[r2SCAN+rVV10] pseudomorphic Ti/ML-WSe2, where ML denotes a single layer of WSe2, 3-monolayer film: workfunction = 3.64 eV, shortest bond from the contact layer to a substrate Se atom = 2.54 Å, magnitude of the topmost atomic layer's Hirshfeld magnetic moment per atom (spin only) = 2.06 Bohr magnetons, top-layer d-band center, εd − EF = 1.32 eV
[rev-vdW-DF2] adsorbed layer of H atoms on Al-terminated RuAl(100), 1.07 nm² surface supercell (remark: lies above a mixture of thinner and denser layers in rev-vdW-DF2): work function of the adsorbate-covered surface at 3.7 per nm² = 4.07 eV, mean Bader charge per adsorbate at 3.7 per nm² = -0.57 e, work function of the adsorbate-covered surface at 7.4 per nm² = 4.71 eV, mean Bader charge per adsorbate at 7.4 per nm² = -0.56 e, work function of the adsorbate-covered surface at 11.2 per nm² = 4.88 eV, mean Bader charge per adsorbate at 11.2 per nm² = -0.55 e
[rev-vdW-DF2//r2SCAN+rVV10] initially bare Cu(110), after adsorbing 2.8 S per nm², 0.72 nm² cell (remark: r2SCAN+rVV10 missed its lab check on level shifts): surface work function = 5.07 eV, work function change relative to the unmodified surface = 0.34 eV
[r2SCAN+rVV10] Ta on Fe(100) in pseudomorphic registry, 2-monolayer film: workfunction = 5.05 eV, shortest bond from the contact layer to a substrate Fe atom = 2.67 Å, Bader atomic charge averaged over the first layer = 0.49 e, magnitude of the topmost atomic layer's Hirshfeld magnetic moment per atom (spin only) = 0.01 Bohr magnetons, top-layer d-band center, εd − EF = 0.95 eV
[rev-vdW-DF2] adlayer of atomic Ru on Ru/Si-terminated CsCl-type RuSi(110), 0.97 nm² surface supercell: work function of the adsorbate-covered surface at 1.0 per nm² = 4.81 eV, mean Bader charge per adsorbate at 1.0 per nm² = -0.67 e
[RPBE on rescaled r2SCAN geometries] silver (Fm-3m), unsupported Ø 1.55 nm nanowire with [100] axial orientation, made, 45-atom repeat unit (remark: this method missed its lab check on elements' work functions): WF = 4.00 eV
[r2SCAN+rVV10] Ir on Cu(100) in pseudomorphic registry, 1 ML film: workfunction = 5.81 eV, shortest bond from the contact layer to a substrate Cu atom = 2.65 Å, Bader atomic charge averaged over the first layer = -0.19 e, magnitude of the topmost atomic layer's Hirshfeld magnetic moment per atom (spin only) = 0.00 Bohr magnetons, top-layer d-band center, εd − EF = -2.27 eV
[RPBE on rescaled PBEsol geometries] platinum (Fm-3m), freestanding 0.69 nm thick membrane with (110) surface orientation, made, number of atomic layers N = 5 (remark: this method missed its lab check on elements' work functions): WF = 4.90 eV
[PBEsol on rescaled r2SCAN geometries] molybdenum phosphide (P-6m2), freestanding 1.75 nm thick membrane with (0001) surface orientation, made, 11-layer slab, Mo-terminated on both sides (remark: this method missed its lab check on elements' work functions): WF = 4.16 eV
[rev-vdW-DF2] C2H5 adsorbed on Al/Sc-terminated Al3Sc(111), 1.16 nm² surface supercell: work function of the adsorbate-covered surface at 7.7 per nm² = 3.28 eV, mean Bader charge per adsorbate at 7.7 per nm² = -0.74 e, work function of the adsorbate-covered surface at 8.6 per nm² = 3.24 eV, mean Bader charge per adsorbate at 8.6 per nm² = -0.74 e, work function of the adsorbate-covered surface at 10.3 per nm² = 3.16 eV, mean Bader charge per adsorbate at 10.3 per nm² = -0.71 e
[r2SCAN] aluminum (Fm-3m), unsupported Ø 1 nm nanowire with [110] axial orientation, made, 14-atom repeat unit (remark: this method missed its lab check on elements' work functions): WF = 4.06 eV
[r2SCAN+rVV10] initially bare Mo(100), after adsorbing 7.6 N per nm², 0.79 nm² cell (remark: r2SCAN+rVV10's magnetism here may be an artefact; this method missed its lab check on level shifts): surface work function = 3.58 eV, work function change relative to the unmodified surface = -0.57 eV